{"compound": "LiO6TiWZn", "space_group": "R3", "method": "r²SCAN+rVV10", "density [g/cm³]": 6.52, "states at Fermi level [per eV per atom]": 0.292}
{"compound": "ScHfRuIr", "space_group": "F-43m", "method": "DFT (r2SCAN)", "density [g/cm³]": 12.82, "energy above competing phases [meV/atom]": -1, "cohesive energy [eV/atom]": 6.95, "states at Fermi level [per eV per atom]": 0.20}
{"compound": "O4SiZr", "space_group": "I41/amd", "system": "temperature: 300", "method": "Boltzmann equation in r²SCAN", "mean lattice thermal conductivity at 300 K by the Boltzmann equation in r2SCAN [W/(m K)]": 21.52, "lattice thermal conductivity in r2SCAN at 300 K in the worst direction [W/(m K)]": 20.2, "ratio of the best direction's lattice thermal conductivity to the worst's at 300 K by the Boltzmann equation in r2SCAN": 1.20, "mean width of the phonons, as a share of their frequency, at 300 K by the Boltzmann equation in r2SCAN [%]": 0.89, "share of the lattice thermal conductivity that is tunnelling between modes at 300 K by the Boltzmann equation in r2SCAN [%]": 1.68, "lab value": "thermal conductivity 5.02 W/(m K) (zircon, ceramic, 298 K)"}
{"compound": "scandium hafnium titanium nitride Sc5HfTi2N8", "space_group": "P2/m", "method": "DFT (r2SCAN)", "volume [Å³ per atom]": 10.9}
{"compound": "vanadium carbide V2C", "space_group": "Pnma", "system": "spin-orbit: if heavy", "method": "DFT (r2SCAN)", "phonon-limited resistivity at 300 K along the best direction in r2SCAN, with any correction for spin-orbit coupling [μΩ cm]": 38.54, "ratio of the highest to the lowest resistivity by direction in r2SCAN, with any correction for spin-orbit coupling": 1.13, "phonon-limited resistivity at 77 K by Ziman's formula in r2SCAN, with any correction for spin-orbit coupling [μΩ cm]": 2.92, "rise of the phonon-limited resistivity with temperature at 300 K [% per K]": 0.439, "Drude lifetime of the electrons at 300 K in r2SCAN, with any correction for spin-orbit coupling [fs]": 29.9, "plasma energy in r2SCAN, with any correction for spin-orbit coupling [eV]": 2.01}
{"compound": "calcium beryllium germanide CaBeGe", "space_group": "P-6m2", "method": "DFT-PBEsol", "bulk modulus [GPa]": 63}
{"compound": "yttrium niobium boride YNbB4", "space_group": "Pbam", "system": "(041) surface plane", "method": "DFT (r2SCAN)", "surface energy [J/m²]": 2.22}
{"compound": "W2CuAl4Si", "space_group": "P-4m2", "method": "DFT (r2SCAN)", "density [g/cm³]": 8.35, "cohesive energy [eV/atom]": 4.96, "states at Fermi level [per eV per atom]": 0.364}
{"compound": "GaLi5Ni4O12Ti2", "space_group": "C2", "method": "DFT (r2SCAN)", "net magnetic moment [μB per atom]": 0.00}
{"compound": "ZrNb7 intermetallic", "space_group": "Im-3m", "system": "(100) surface plane", "method": "DFT (r2SCAN)", "surface energy [J/m²]": 2.19}
{"compound": "ilmenite-type CuO3V", "space_group": "R-3", "method": "r²SCAN+U with independent particles and r²SCAN+U's gap, at long wavelengths", "long-wave birefringence by independent particles": 0.364, "long-wave refractive index by independent particles": 4.36}
{"compound": "calcium platinum oxide CaPtO3", "space_group": "Cmcm", "method": "hybrid DFT (HSE06)", "formation energy [eV per atom]": -1.62}